Simulation summary

According to LDA, W3Mo [Pm-3n] has a density of states within about 0.2 eV of the Fermi level of 0.362 states/eV per atom.
At the vdW-DF3-opt2 level, tetragonal Cu₂Al [I4/mmm, no. 139] shows a density of states within about 0.2 eV of the Fermi level of 0.252 states/eV per atom and a mean Fermi velocity of 10.01 10⁵ m/s.
At the HSE06 level, rhombohedral Pd₃TeSe₅ [R3, no. 146] shows a density of states within about 0.2 eV of the Fermi level of 0.304 states/eV per atom.
At the HSE06 level, trigonal WMo₂AlN₄ [P3m1, no. 156] shows a density of states within about 0.2 eV of the Fermi level of 0.425 states/eV per atom.